Computed values

HfO2 in Pca21, Y on Hf's site next to a vacancy of O / HSE06 / (2+/+) defect level above the top of the valence band 0.35 eV / (2+/+) defect level below the bottom of the conduction band 5.73 eV / (+/0) defect level above the top of the valence band 3.88 eV / (+/0) defect level below the bottom of the conduction band 2.20 eV / (0/-) defect level above the top of the valence band 4.43 eV / (0/-) defect level below the bottom of the conduction band 1.66 eV
stannite Cu2ZnGeS4, (110) slab, terminated by a half-occupied layer of Cu2S2 over ZnGeS2 / r2SCAN / calculated band gap energy at the crystal face 0.78 eV
orthorhombic Y3SiS2 in Immm, (011) slab, terminated by Y over Si and, on the other side, terminated by S over Y and S / r2SCAN / mean surface energy γ 1.19 J/m^2 / average tensile surface stress (τ11 + τ22)/2 0.6 N/m
orthorhombic Ba2BiInS5 in Cmc2_1, cobalt-for-indium substitution (Co_In) / r²SCAN+rVV10 with HSE06 band edges (remark: further charges may be stable) / emission FWHM at room temperature for electron capture in charge state 0 0.39 eV
LiNbCl6 in R-3, Li vacancy, in the growth that favours it most / r²SCAN+rVV10 with HSE06 band edges (remark: The perfect crystal gains by a distortion that a defect or a carrier set off in another calculation, so it is probably unstable at 0 K, and these numbers are for the undistorted form) / formation energy (charge +1, Fermi level at VBM) 0.71 eV / formation energy (charge 0, Fermi level at VBM) 1.43 eV / formation energy (charge -1, Fermi level at VBM) 2.35 eV
tetragonal BeCdSi2P4 in I-4, beryllium vacancy defect (Vac_Be), optimal growth conditions for forming the defect / r²SCAN with HSE06 band edges (remark: further charges may be stable) / formation energy with the Fermi level at midgap 1.39 eV
B2S3 in P21/c, (102) surface, ending in B2S3 over B2S3, from the bulk band edges / r²SCAN+rVV10 / electron affinity 4.2 eV
monoclinic Ti2Ir2BiAs in Pm, selenium-for-arsenic substitution (Se_As), 1b site (0.62, 0.5, 0.39) / r²SCAN with HSE06 band edges (remark: further charges may be stable) / ZPL for capture of a valence-band hole (initial charge state 0) 1.08 eV / relaxation energy E_rel (hole capture, initial charge 0) 0.04 eV / luminescence peak if a centre of charge 0 captures a hole radiatively 1.05 eV / FWHM at room temperature of the luminescence from hole capture by a centre of charge 0 0.10 eV
L12 TiCo3 in Pm-3m, (110) slab, terminated by TiCo over 2 Co / r2SCAN / electron work function 3.7 eV
rhombohedral TlBiTe2 in R-3m, neutral bismuth vacancy defect (Vac_Bi), Bi-rich growth conditions / r²SCAN+rVV10 / formation energy before relaxation 2.41 eV
orthorhombic VCoNiRh in Pmmm, (001) slab, terminated by CoNi over VRh / r2SCAN / electron work function 4.3 eV
monoclinic Ba5Ta2O9(O2) in C2/c / r2SCAN / dNN(O–O) 1.49 angstrom / shortest Ta–O bond length 1.90 angstrom / shortest Ba–O bond length 2.57 angstrom